{"compound": "amorphous Si3N4 with surface densities of 4.3 NH2 and 4.3 NH per nm²", "system": "reaction [C5H9O2]* + Hf(NMe2)4 → NMe2* + [C5H9O2]Hf(NMe2)3 (Hf(NMe2)4 = tetrakis(dimethylamido)hafnium) at a full inhibitor layer of pivalic acid (bound by tBuCOOH + NH2* → C5H9O2* + NH3; 3.4 per nm²), less one molecule per cell,, 1.16 nm² surface unit cell, gas-phase pressure of 10 Pa", "method": "transition-state theory on HSE06-D3(BJ)//r2SCAN+rVV10", "remark": "not checked against measurements; from a constrained structure, not a true saddle; its edge-sharing tetrahedra may be unusually reactive; one patch of a glass that a learned potential made; the slab has a lower form; with estimated vibrations", "decadic logarithm of the rate coefficient in s⁻¹ for reaction out of the adsorbed state at 250 °C": -28.5}